Calculated properties

MnP-type NiSi(010) with one adsorbed Ti atom per cell, 114 Å² surface cell | r²SCAN | mean Ni-Ti bond length between added atoms and the substrate: 2.72 Å | mean Si-Ti bond length between added atoms and the substrate: 2.65 Å